First-principles data

At the DFT (r2SCAN) level, NaLaEuH6 (space group P3) shows an EFG tensor eigenvalue Vzz for Na of 1.01 ×10²¹ V/m², an EFG asymmetry parameter η at the Na site of 0.00, an abs(CQ) for Na of 2.53 MHz, a highest nuclear quadrupole resonance frequency of sodium of 1.27 MHz, an EFG tensor eigenvalue Vzz for La of -8.78 ×10²¹ V/m² and an EFG asymmetry parameter η at the La site of 0.00.
According to DFT (r2SCAN), Lu(SeO3)Cl (space group Pnma) has an EFG tensor eigenvalue Vzz for Lu of -13.9 ×10²¹ V/m², an EFG asymmetry parameter η at the Lu site of 0.44, an abs(CQ) for Lu of 1170 MHz, a highest nuclear quadrupole resonance frequency of lutetium of 246 MHz, an EFG tensor eigenvalue Vzz for Se of -35.9 ×10²¹ V/m² and an EFG asymmetry parameter η at the Se site of 0.16.
According to DFT (r2SCAN), Ca3Ni6Ge2 (space group Im-3m) has an EFG tensor eigenvalue Vzz for Ca of 3.52 ×10²¹ V/m², an EFG asymmetry parameter η at the Ca site of 0.00, an abs(CQ) for Ca of 3.47 MHz, a highest nuclear quadrupole resonance frequency of calcium of 0.744 MHz, an EFG tensor eigenvalue Vzz for Ni of -3.14 ×10²¹ V/m² and an EFG asymmetry parameter η at the Ni site of 0.13.
According to DFT (r2SCAN), Cr5Mn4 (space group I4/mmm) has an EFG tensor eigenvalue Vzz for Mn of 0.33 ×10²¹ V/m², an EFG asymmetry parameter η at the Mn site of 0.30, an abs(CQ) for Mn of 2.64 MHz and a highest nuclear quadrupole resonance frequency of manganese of 0.779 MHz.